Simulation summary

rutile SnO2 (space group P42/mnm), Ca on Sn's site, charge 0, spin 1, about C2v symmetry | PBEsol on HSE06 geometries | combined contribution of all calcium atoms to the net spin magnetisation: -0.01 electrons | combined contribution of all oxygen atoms to the net spin magnetisation: 2.05 electrons | combined contribution of all tin atoms to the net spin magnetisation: -0.05 electrons